Computed values

PBEsol run on defect chalcopyrite cadmium aluminum sulfide, P = 6 GPa finished: lowest optical phonon frequency at Γ (imaginary shown as negative) = 89.14 cm-1, mean electronic dielectric constant ε∞ = 5.804, zero-frequency electronic refractive index (directional average) = 2.409, birefringence n∥ − n⊥ relative to the optic axis = -0.029
SevenNet-l3i5 (machine-learned potential) run on Co1 Ge4 Pt3 (Pm) finished: lowest optical phonon frequency at Γ (imaginary shown as negative) = 43.24 cm-1
PET-OMat-S+D3(BJ) (machine-learned potential) run on ordered Hg0.5Zn0.5Te (P-4m2), -0.75% uniaxial strain parallel to [110] finished: lowest optical phonon frequency at Γ (imaginary shown as negative) = 27.41 cm-1
PET-MAD-S 1.6+D3(BJ) (machine-learned potential) run on 2H-WSSe, shear strain of +3% between the [1-100] and [11-20] directions finished: lowest optical phonon frequency at Γ (imaginary shown as negative) = 19.36 cm-1